First-principles data

Q: What does rev-vdW-DF2 give for SiH2I adsorbed on Si-terminated CoSi2(111) precovered with 2.7 Me-amd per nm² (1.49 nm² cell, Me-amd: N,N'-dimethylacetamidinate) (remark: this method missed its lab check on clean surfaces; an adsorbed state may be short-lived; the layer has a lower arrangement that the search missed)?
A: The formation energy relative to SiH4(g), HI(g) and H2(g) is -1.98 eV.

Task: estimate the r²SCAN result for a Zn atom (neighbours O at 1.86, 1.94 and 2.02 Å; nearest metal Zn at 2.84 Å; 2.21 Å from the defect) at an O vacancy with one H 3.5 Å away (charge 0; as H on metal; the missing O was bonded to 1 In, 1 Ga and 2 Zn; the metals nearest to the vacant site are Zn at 1.6 Å, Ga at 2.1 Å, Zn at 2.2 Å, Zn at 2.2 Å and Zn at 3.6 Å) in amorphous InGaZnO4 (remark: not checked against measurements; a learned potential made the glass; the isotropic part lacks core polarization; this form is never the stable one in HSE06).
Answer: isotropic value of the ⁶⁷Zn hyperfine A tensor 62.5 MHz, ⁶⁷Zn hyperfine principal value (smallest in magnitude) 55.7 MHz, principal value of A(⁶⁷Zn) with the second-largest magnitude 57.8 MHz and largest-magnitude ⁶⁷Zn A-tensor principal component 73.9 MHz

Q: What does r2SCAN+rVV10 give for octafluorocyclobutane adsorbed on bare AlN(10-10) (adsorbed without dissociation, 1.08/nm²) (remark: not checked against measurements)?
A: The E_ads (negative for stable adsorption) is -0.62 eV.

Q: What does TASK give for the oxygen vacancy with an added fluorine atom near the interface of monoclinic HfO2(001) deposited on amorphous SiO2 (located in the monoclinic-phase HfO2, 1.5 Å off interface #1) (remark: one site in one model; shallow levels aren't counted)?
A: The lowest-formation-energy charge state at the VBM of monoclinic HfO2 is 1 e and the thermodynamically stable charge q with E_F at E_C of monoclinic HfO2 is -1 e.

Q: What does HSE06-D3(BJ)//r2SCAN+rVV10 give for the ligand transfer F* + BCl3 → Cl* + BFCl2, which hands Cl to a top Al atom (originally bonded to 5 F) on amorphous AlF3 (1.39 nm² cell) (remark: not checked against measurements; one site of one small amorphous model)?
A: The binding energy of the reactant on the surface before reaction (negative if bound) is -0.68 eV, the reaction energy from the separated reactants to the separated products is -0.31 eV, the energy change from the separated reactants to the products as adsorbed, desorption not included is -0.92 eV and the desorption energy of the volatile product is 0.61 eV.

Task: estimate the r2SCAN on HSE06 geometries result for a Ge_C-O_C pair in cubic diamond (carbon) (charge +1, spin 1/2, about Cs symmetry, nucleus: C with 4 C at 1.50 to 1.55 Å, 1.5 Å from the atom with the most spin) (remark: in a test radical the isotropic part was over 25% off the all-electron value).
Answer: carbon-13 contact hyperfine coupling -24.1 MHz and dipolar ¹³C hyperfine coupling constant T (A∥ = a_iso + 2T) -0.70 MHz

Q: What does HSE06 give for an Al_Si-Te_Si pair in silicon (Si) (total magnetization (μB): 0 for q = +1, 1 for q = 0) (remark: depends on the cell's size; such values missed their lab check)?
A: The energy released on relaxing charge state +1 from the equilibrium geometry of charge state 0 to its own is 0.03 eV, the S_HR in charge state +1, from the geometry of charge state 0 is 1.6, the effective harmonic phonon energy of the q = +1 potential energy curve in the +1/0 configuration coordinate diagram is 19 meV, the energy released on relaxing charge state 0 from the equilibrium geometry of charge state +1 to its own is 0.02 eV, the S_HR in charge state 0, from the geometry of charge state +1 is 1.4 and the effective harmonic phonon energy of the q = 0 potential energy curve in the +1/0 configuration coordinate diagram is 17 meV.

Q: What does rev-vdW-DF2 give for subsurface H migration toward the (111) surface of Pt (most weakly bound atom of a 10.6 atoms/nm² H adlayer (5 per cell), the rest remaining adsorbed, from its most stable site at a depth of 2.15–4.3 Å to its most stable subsurface site within 2.15 Å of the surface) (remark: not checked against measurements)?
A: The overall energy barrier without zero-point correction is 0.07 eV, the ΔZPE‡ is -0.01 eV and the kinetic prefactor (300 °C) is 9.5e+12 s⁻¹.